First-principles data

Ge6SSe2Te3 in C2/m, monoclinic | rSCAN (remark: doubtful: it includes the strain energy of another functional's geometry) | E_form 0.0 eV/atom
AlSn in R-3m, rhombohedral | PBE+D3(BJ) | E_form 0.2 eV/atom
Ti3W3Al2C4 in P3m1, trigonal | r²SCAN | E_form -0.5 eV/atom
Sr3PbTi2O9 in P-3m1 | MACE-MPA-0 (machine-learned potential) | E_form -2.8 eV/atom
GeS2 in P42/nmc, tetragonal | PET-OMAD-S (machine-learned potential) (remark: doubtful: it includes the strain energy of another functional's geometry) | E_form -0.3 eV/atom [experiment: GeS2 (phase not stated): formation enthalpy -125.4 kJ/mol (298 K)]
K2MnV4O13 in I4mm, tetragonal | PBE+U | E_form -2.2 eV/atom
Ba2NiVO6 in P4/mmm, tetragonal | LDA (remark: doubtful) | E_form -2.8 eV/atom
MoWS4 in P-3m1 | LDA (remark: doubtful: it includes the strain energy of another functional's geometry) | E_form -1.2 eV/atom
WTiN in Pmn21, orthorhombic | LAK (remark: doubtful: it includes the strain energy of another functional's geometry) | E_form -0.8 eV/atom
MgB2CGe in Pmn21 | PET-OMat-S (machine-learned potential) | E_form 0.3 eV/atom
CdZnTe2 in P3m1 | r²SCAN | E_form -0.5 eV/atom
In2Al2GaN5 in C2, monoclinic | GGA-PBE | E_form -0.7 eV/atom